With PBEsol (partly with r2SCAN force constants) + T-matrix and Boltzmann transport, we obtain for the W_Si defect in zinc-blende Ge0.5Si0.5 (ordered configuration, charge state 0, spin S = 2/2, n_def = 1 × 10²⁰ cm⁻³) (remark: the same calculation in r2SCAN missed its lab check; leaves out scattering by the defect's spin or reorientation; from a small supercell, whose images affect the defect strongly; the real, disordered material conducts heat much less well) a lattice contribution to thermal conductivity at 300 K including boundary scattering with Lb = 20 nm of 6.72 W/m-K, a lattice contribution to thermal conductivity at 300 K including boundary scattering with Lb = 100 nm of 12.3 W/m-K and a lattice contribution to thermal conductivity at 300 K including boundary scattering with Lb = 1000 nm of 19.1 W/m-K.
Calculations on a Ga atom (bonded to 4 O; 3.80 Å from the defect) at interstitial H (charge -1; as a hydroxyl; nearest metals Ga at 2.4 Å, In at 2.5 Å, Ga at 3.0 Å, In at 3.3 Å and Ga at 3.3 Å) in amorphous In-Ga-Zn oxide (In:Ga:Zn = 1:2:1) with DFT-r2SCAN (remark: such values missed their lab check; a learned potential made the glass; metals trap two of the electrons, and in HSE06 such forms are almost never as stable as charge +1; includes a lasting rearrangement of the glass; the sign means little, as η is near 1) yield a nuclear quadrupole coupling constant C_Q of ⁷¹Ga of 17.1 MHz and a η (EFG) of 0.90.
With LAK on r2SCAN geometries, we obtain for In2O3 (Ia-3) with F on 4.17% of the O sites (1.9×10²¹ cm⁻³) (periodic array of neutral dopants, at the undoped r2SCAN lattice, no spin-orbit coupling) (remark: not checked against measurements) a shift caused by doping in the lowest of the levels split from the top of the valence band of -0.097 eV, a spectral weight of the lowest sublevel of the split valence band edge of 36 %, a valence band edge shift due to doping (second split component from the bottom) of -0.020 eV and a spectral weight w of the second-lowest-lying state split from the VB edge of 59 %.
Calculations on the Al_i defect in Au-Al compound AuAl2 [Fm-3m] with LAK + defect scattering theory (remark: not checked against measurements; spin-orbit coupling would change it) yield a dρ_0/dc (c → 0) of 2.17 μΩ cm per at.%.
With ωB97X-D3(BJ), we obtain for gaseous Cu(dmap)⁺ (doublet, cation of: (1-dimethylamino-2-propoxo)copper) a Cu partial atomic charge (Hirshfeld) of 0.73 e, a Hirshfeld charge on the 1-dimethylamino-2-propoxo ligand of 0.26 e, a net Hirshfeld spin population at the Cu site of 0.44 and a Hirshfeld spin population on the 1-dimethylamino-2-propoxo ligand of 0.56.
With DFT-r2SCAN, we obtain for an O atom (neighbours Zn at 1.92 Å (which has 4 O), In at 2.15 Å (6 O), In at 2.18 Å (6 O), In at 2.26 Å (6 O)) in amorphous In-Zn-O with In:Zn = 1:1 (sample 4, generated by quenching, no defect introduced) (remark: not checked against measurements; a learned potential made the glass) an O 1s XPS binding energy shift (initial-state approximation) referenced to the mean of all O sites in the defect-free film of -0.45 eV.
Calculations on the reaction MoF6(g) + 3 H2O(g) → Mo(s) + 3/2 O2(g) + 6 HF(g) with RPBE//rev-vdW-DF2 (remark: this method missed its lab check, putting depositions too far uphill) yield an electronic energy change of the reaction, ΔE of 8.22 eV, a ΔG at 200 °C with each gas at 1 bar of 5.71 eV, a ΔG at 300 °C with each gas at 1 bar of 5.23 eV and a ΔG at 400 °C with each gas at 1 bar of 4.74 eV.
With DFT-r2SCAN, we obtain for the V_P defect in InP (indium phosphide) (charge +1, atom: In with 3 P at 2.60 to 2.65 Å and 1 In at 3.27 Å, 2.1 Å from the defect) (remark: the vacancy's electrons may be shared out unevenly) an In Bader charge q (ground state) of 0.55 e and a Δq_Bader(In) relative to the pristine bulk of -0.27 e.
With DFT-PBEsol, we obtain for La,Ta co-doped antipolar orthorhombic Pbca HfO2 with 6.25% La and 6.25% Ta on the cation sites (zero stress, one Hf28La2Ta2O64 special quasirandom structure (SQS)) (remark: not checked against measurements) a min(apc, bpc, cpc) of 5.030 Å, an intermediate edge length of the pseudocubic cell of 5.080 Å and a max(apc, bpc, cpc) of 5.235 Å.
With HSE06 + Boltzmann transport with a constant mean free path, we obtain for YOsB4 (yttrium osmium boride) [Pbam] (crystal structure from r2SCAN, cell edges c, a, b in order of increasing length) (remark: the same calculation in r2SCAN missed its lab check) an ordinary Hall coefficient R0 at 295 K in a weak field parallel to a (negative for electron-like carriers) of -8.30 ×10⁻¹⁰ m³/C, a 295 K ordinary Hall coeff. (low field, B along b, − for electrons, + for holes) of -10.1 ×10⁻¹⁰ m³/C, a low-field ordinary Hall coefficient RH at 295 K for B ∥ c of -10.5 ×10⁻¹⁰ m³/C and an orientationally averaged weak-field ordinary Hall coefficient at 295 K of -9.65 ×10⁻¹⁰ m³/C.
With HSE06 on r2SCAN+rVV10 geometries, we obtain for Pca2₁ Hf0.5Zr0.5O2 with Gd on 12.5% and Ta on 12.5% of the cation sites (zero stress, single Hf12Zr12Gd4Ta4O64 SQS, homogeneous polarization switching via Pbcm, O ions crossing the cation planes) (remark: not checked against measurements) a ferroelectric switching barrier of 156.2 meV per formula unit.
Calculations on a slab model of the orthorhombic Pca21 ZrO2 (110) surface (free-standing, 8 cation layers) (polarization along c, fluorine substituted for oxygen 2:1 on both surfaces, 2 O replaced per surface per 37 Å² cell) with r2SCAN+rVV10 (remark: the same calculation in HSE06 missed its lab check; the k-mesh can miss a band edge) yield an IP (bulk VBM, average of both sides) of 9.49 eV.
With LAK on r2SCAN geometries, we obtain for a Ga atom (bonded to 4 O; 3.93 Å from the defect) at an O vacancy holding one H (charge -1; as H on metal; the missing O was bonded to 2 In and 1 Zn; nearest metals Zn at 1.7 Å, In at 1.7 Å, In at 2.3 Å, Zn at 3.2 Å and In at 3.3 Å) in amorphous InGaZnO4 of low density (5.53 g/cm³) (remark: such values missed their lab check; a learned potential made the glass; metals trap two of the electrons, and in HSE06 such forms are almost never as stable as charge +1) a nuclear quadrupole coupling constant C_Q of ⁷¹Ga of 15.2 MHz.
With DD-r2SCAN, we obtain for the Te_O defect in monoclinic HfO2 (3-fold Hf-coordinated O site, mean distance 2.08 Å, total magnetic moment 1 μB for q = +1 and 0 μB for q = 0) (remark: it has rearranged away from the named sites; one charge is never the lowest (negative U); such values missed their lab check) an emission bandwidth at 0 K for electron capture by a center of charge +1 of 0.50 eV.
With LAK on r2SCAN geometries, we obtain for an O atom (of a hydroxyl; neighbours Ga at 1.90 Å (which has 4 O), In at 2.26 Å (5 O); H at 0.975 Å; 0.97 Å from the defect) at interstitial H (charge -1; as a hydroxyl; nearest metals Ga at 2.3 Å, Ga at 2.8 Å, In at 2.9 Å, Zn at 2.9 Å and In at 3.3 Å) in amorphous In-Ga-Zn oxide (In:Ga:Zn = 2:2:1) (remark: such values missed their lab check; a learned potential made the glass; metals trap two of the electrons, and in HSE06 such forms are almost never as stable as charge +1; includes a lasting rearrangement of the glass) an electric quadrupole coupling constant C_Q of the O-17 nucleus of 6.97 MHz and a η (EFG) of 0.81.
Calculations on wurtzite AlN with Hf on 6.25% of the cation sites and compensating vacancies on 2.08% of the cation sites ((0001) film at -3% biaxial strain, one quasi-random Al44Hf3N48 cell) with DFT-PBEsol (remark: not checked against measurements) yield a κ⊥ (static, perpendicular to c, fixed strain) of 8.54 and a κ33 (static, fixed strain) of 10.14.
With harmonic transition-state theory on optB88-vdW//rev-vdW-DF2, we obtain for CHNH2(a) → CHNH(a) + H(a) on the Si-terminated (112) face of the tetragonal polymorph of MoSi2 (remark: the same calculation in rev-vdW-DF2 missed its lab check on barriers; the surface itself rearranges) a log10(kf/s⁻¹) at 200 °C of 3.5, a log10(kf/s⁻¹) at 300 °C of 5.0 and a log10(kf/s⁻¹) at 400 °C of 6.1.
With PBEsol on r2SCAN+rVV10 geometries, we obtain for a free-standing (112) film of 7 cation layers cut from tetragonal (P42/nmc) Hf0.5Zr0.5O2 (indexed on a 3.6 × 3.6 × 5.2 Å cell, Hf and Zr in alternate planes, bare) (remark: not checked against measurements) a bulk energy of the parent phase with respect to monoclinic P21/c bulk of 106.6 meV per cation.
With ωB97M-V/C-PCM//B3LYP-D4, we obtain for the aqueous cleavage of the Si-O bond of Si(OH)-O at a corner of the cage Si4O6, whose other corners bear H (a cluster model of SiO2) by HF (associative attack at 1 molar etchant, with 3 more water molecules included explicitly) (remark: this method missed its lab check; the change with temperature is unreliable) a per-bond log10 TST rate (rate in s⁻¹) for 1 M etchant at T = 80 °C of 4.0.
Calculations on one impact of a neutral 25 eV Ar atom on a-Si3N4 with F and NH after structural rearrangement (incident along the normal, aimed at a point 0.1 Å from the middle of the widest gap between the top atoms, on a line that passes 0.24 Å from H 1.7 Å below the top and 0.37 Å from N 2.5 Å below the top, slab at 0 K, depths below the host's highest atom, negative above it) with r2SCAN molecular dynamics (remark: the total energy wasn't well conserved; one trajectory, not a mean; a learned potential made the glass) yield a potential energy gained by the system at time 41.4 fs of 13.61 eV, a potential energy gained by the system at time 57.8 fs of 16.56 eV, a potential energy gained by the system at time 97.6 fs of 11.49 eV, a potential energy gained by the system at time 144.1 fs of 10.88 eV, a potential energy gained by the system at time 184.5 fs of 7.58 eV and a potential energy gained by the system at time 224 fs of 6.94 eV.
With RPBE on rescaled rev-vdW-DF2 geometries, we obtain for Ir in place of one W atom 2.2 Å below the W(110) surface (remark: the same calculation in rev-vdW-DF2 missed its lab check on pure metals) an energy to replace one tungsten atom with iridium using the elemental solids as reservoirs of 0.72 eV and a ΔE_seg (this site minus the equivalent site at 4.4 Å depth) of 0.03 eV.
Calculations on interstitial H next to interstitial O in 4H-SiC [P63mc] (4H polytype, charge -1, Cs symmetry) with DFT-r2SCAN (remark: the structure may be metastable in r2SCAN) yield a length of the shortest H–Si bond at the defect center of 1.509 Å, an O-C bond distance at the defect site of 1.407 Å and a net spin magnetic moment of 0 μ_B.
With rev-vdW-DF2, we obtain for an adlayer of tmeda on Ni/Si-terminated NiSi(010) (axes b < a < c) (1.16 nm² cell, tmeda: tetramethylethylenediamine) (remark: not checked against measurements) an E_ads per adsorbate at 1.7 nm⁻² (average, negative = bound) of -1.11 eV and an E_ads per adsorbate at 2.6 nm⁻² (average, negative = bound) of -1.02 eV.
With PBE0-D3(BJ)//ωB97X-D3(BJ), we obtain for the gas-phase dissociation GaMe3(NMe3) → GaMe3 + NMe3 (remark: not checked against measurements) a dissociation energy at 0 K of 0.82 eV.